Simulation summary

RPBE on r²SCAN+rVV10 geometries predicts that a polar Pca2_1 Hf0.5Zr0.5O2(001) slab between the Ta faces of two TaN(111) electrodes shorted together (8 cation planes thick, ordered alloy, rock-salt TaN strained to fit the film, abrupt single-domain model, polarization counted from cubic fluorite, with 1 O removed for each outermost cation at its top interface, polarized away from the top interface) (remark: not checked against measurements; an electrode reconstructed in the reference capacitor) has a change in conduction band offset at the top electrode relative to the stoichiometric interface of 0.46 eV.

RPBE//rev-vdW-DF2 gives the reaction Al(C2H5)F2* → AlF2* + C2H5* on Al-terminated D023-ZrAl3(110) (remark: this method puts whole depositions too far uphill) an energy change of the surface reaction, each species adsorbed on its own of 0.34 eV.